Simulation summary

1. LaRhGe [C2/m], (010) surface, 8.8 Å film: WC work function 3.23 eV